Within HSE06, orthorhombic As3Fe2Ti4 [Amm2] (remark: doubtful) is found to have an atomic volume of 14.8 Å^3/atom.
Within HSE06, BaIrRhGa5 [C2/m] is found to have an atomic volume of 20.2 Å^3/atom.
orthorhombic BaCaCdSb2 [Cmc21] was studied in PET-OMat-S (machine-learned potential), where its atomic volume equals 34.0 Å^3/atom.
Ir2PtNiAl4 [P4mm] was studied in r²SCAN+rVV10, where its atomic volume equals 13.2 Å^3/atom.
Within r²SCAN, orthorhombic Cr3Fe2Mo [Amm2] (remark: doubtful) is found to have an atomic volume of 12.8 Å^3/atom.
triclinic ordered LiAl0.5Ga0.5Te0.5Se1.5 [P1] was studied in PET-OMat-S (machine-learned potential), where its atomic volume equals 25.5 Å^3/atom.
Within r²SCAN, Nb4InC2P [P-6m2] is found to have an atomic volume of 14.8 Å^3/atom.
monoclinic Ag2CdGeSe3Te [Cm] was studied in r²SCAN, where its atomic volume equals 27.8 Å^3/atom.
orthorhombic ordered MnAl2.5Ga0.5 [Cmmm] was studied in SevenNet-0 (machine-learned potential), where its atomic volume equals 13.9 Å^3/atom.
orthorhombic Mo6Ti [Fmmm] was studied in r²SCAN, where its atomic volume equals 15.7 Å^3/atom.
monoclinic C3MoSiTa [Cm] was studied in HSE06, where its atomic volume equals 12.3 Å^3/atom.
Within r²SCAN+D3(BJ), triclinic ordered Al0.5In1.5Se5 [P1] is found to have an atomic volume of 27.2 Å^3/atom.
orthorhombic CuMg2Y2 [Ibam] was studied in PBEsol, where its atomic volume equals 23.3 Å^3/atom.
Within PBEsol, monoclinic Hf2PdSi2 [C2/m] is found to have an atomic volume of 16.3 Å^3/atom.
Within PET-OMat-S (machine-learned potential), orthorhombic CuMn2Ti6V6 [Fmmm] is found to have an atomic volume of 14.2 Å^3/atom.
Within r²SCAN, monoclinic AsCs2H4O8P [C2] is found to have an atomic volume of 15.3 Å^3/atom.
tetragonal CdKNaS4Sn [I-4] was studied in HSE06, where its atomic volume equals 27.4 Å^3/atom.
Within HSE06, Y2Fe2In [P2/m] is found to have an atomic volume of 20.6 Å^3/atom.
Within MACE-MPA-0 (machine-learned potential), orthorhombic Co2GaY2 [Cmmm] is found to have an atomic volume of 19.4 Å^3/atom.
TaTi2Ni3Al18 [C2] was studied in HSE06, where its atomic volume equals 14.9 Å^3/atom.
monoclinic AgBa2LiPd2Zn2 [Pm] was studied in PET-OMat-S (machine-learned potential), where its atomic volume equals 25.4 Å^3/atom.
Within rev-vdW-DF2, monoclinic ordered In0.75Ga0.25S [Cm] is found to have an atomic volume of 25.4 Å^3/atom.
Within HSE06, hexagonal ordered Cs0.5Rb0.5MnBr3 [P-6m2] (remark: not the ground state) is found to have an atomic volume of 33.8 Å^3/atom.
rhombohedral AgCuI6Rh [R3] was studied in rVV10, where its atomic volume equals 31.2 Å^3/atom.